Calculated properties

Task: estimate the PBEsol+SOC result for a chromium substitutional on yttrium (CrY) in AlB2-type yttrium diboride (1 in 8).
Answer: average DOS within approximately ±0.4 eV of the Fermi level 0.304 states/eV per atom, M_tot per cell 0.975 Bohr magnetons, maximum site-projected spin moment 1.438 Bohr magnetons and maximum on-site orbital magnetic moment (absolute value) 0.002 Bohr magnetons

Task: estimate the r²SCAN result for a neutral Ge-on-Sb antisite in Au2GeSb [R-3m] (28-atom cell).
Answer: average DOS within approximately ±0.4 eV of the Fermi level 0.442 states/eV per atom

Task: estimate the LDA result for Sb substituting for Si (4-fold site) in Zr2NiSi2 [C2/m] (1 in 12).
Answer: average DOS within approximately ±0.4 eV of the Fermi level 0.561 states/eV per atom

Q: What does HSE06 give for Pt3Ni5GeSi3 [Pm]?
A: The average DOS within approximately ±0.4 eV of the Fermi level is 0.151 states/eV per atom.

Q: What does HSE12s give for a neutral Hf-on-Zr antisite (site 3 of 3) in HfZr6N7 [C2/m] (28-atom cell)?
A: The average DOS within approximately ±0.4 eV of the Fermi level is 0.270 states/eV per atom.

Q: What does HISS give for Sr substituting for Ba in BaRh3Ge2 [P6/mmm] (1 in 6)?
A: The average DOS within approximately ±0.4 eV of the Fermi level is 0.256 states/eV per atom.

Task: estimate the HSEsol result for CmCdO2 [P4/mmm] (remark: doubtful).
Answer: average DOS within approximately ±0.4 eV of the Fermi level 0.244 states/eV per atom and DOS spin polarization near E_F 3.89 %

Task: estimate the LDA result for Nb3V [Fm-3m].
Answer: average DOS within approximately ±0.4 eV of the Fermi level 1.541 states/eV per atom

Q: What does HSEsol give for a neutral Pd vacancy (next to 6 Ag, 2 Mg and 4 Pd) in MgPd6Ag5 [C2/m] (36-atom cell)?
A: The average DOS within approximately ±0.4 eV of the Fermi level is 0.267 states/eV per atom.

Task: estimate the r²SCAN+SOC result for Sc5PSe4 [I4/m].
Answer: average DOS within approximately ±0.4 eV of the Fermi level 0.468 states/eV per atom

Task: estimate the PBEsol result for Cu substituting for Zn in EuZn2Sb2 [P-3m1] (under -2% of biaxial strain in the (0001) plane (on the ordered crystal's own axes), 1 in 12).
Answer: average DOS within approximately ±0.4 eV of the Fermi level 1.425 states/eV per atom, DOS spin polarization near E_F 95.51 %, M_tot per cell 41.13 Bohr magnetons and maximum site-projected spin moment 6.761 Bohr magnetons

Q: What does r²SCAN give for Sn3Si7 [Imm2]?
A: The average DOS within approximately ±0.4 eV of the Fermi level is 0.083 states/eV per atom.

Task: estimate the rev-vdW-DF2 result for a vanadium substitutional on molybdenum in Cr3Si-type Mo3Pt (1 in 24).
Answer: average DOS within approximately ±0.4 eV of the Fermi level 1.017 states/eV per atom

Task: estimate the BEEF-vdW result for a gallium substitutional on cobalt (GaCo) in a sheet of CoPtSe4 (1 in 6).
Answer: average DOS within approximately ±0.4 eV of the Fermi level 0.798 states/eV per atom

Task: estimate the HISS result for a neutral rhodium-on-titanium antisite (RhTi) in TiWRh3Co3 [P-4m2] (32-atom cell).
Answer: average DOS within approximately ±0.4 eV of the Fermi level 0.457 states/eV per atom

Q: What does WC give for a germanium substitutional on tin (GeSn) (8-fold site) in In5Ga2Sn4 [C2/m] (1 in 12)?
A: The average DOS within approximately ±0.4 eV of the Fermi level is 0.462 states/eV per atom.

Task: estimate the LDA result for Cu5SnAs [P4/mmm].
Answer: average DOS within approximately ±0.4 eV of the Fermi level 0.274 states/eV per atom

Q: What does r²SCAN give for Pt4Bi3SbAs4 [R3]?
A: The average DOS within approximately ±0.4 eV of the Fermi level is 0.190 states/eV per atom and the ΔH_mix relative to PtSbAs (P213) and PtBiAs (P213) is 5.586 meV per atom.

Q: What does HSE06 give for In substituting for Mg in MgLaSn [P63/mmc] (1 in 12)?
A: The average DOS within approximately ±0.4 eV of the Fermi level is 0.427 states/eV per atom.

Q: What does HSE06 give for a neutral vacant platinum site (VPt) (4-fold site) in Y2Pt3CuGe4 [P-4m2] (30-atom cell)?
A: The average DOS within approximately ±0.4 eV of the Fermi level is 0.341 states/eV per atom.

Q: What does HSE06+D3(BJ) give for a neutral tellurium-on-nickel antisite (Te_Ni) (8-fold site) in VNi2Te3 [P21/m] (24-atom cell)?
A: The average DOS within approximately ±0.4 eV of the Fermi level is 0.356 states/eV per atom.

Q: What does LDA give for a gold substitutional on iridium (AuIr) (site 2 of 4) in Nb2Ir9Rh [P4/mmm] (11.1% Au)?
A: The average DOS within approximately ±0.4 eV of the Fermi level is 0.834 states/eV per atom.

Task: estimate the MS-B86bl result for a neutral antimony-on-germanium antisite (SbGe) in GaGeSb [P-3m1] (24-atom cell).
Answer: average DOS within approximately ±0.4 eV of the Fermi level 0.169 states/eV per atom

Task: estimate the rev-vdW-DF2 result for an antimony substitutional on tantalum (SbTa) in TaWS3Se [Cm] (25% Sb).
Answer: average DOS within approximately ±0.4 eV of the Fermi level 0.293 states/eV per atom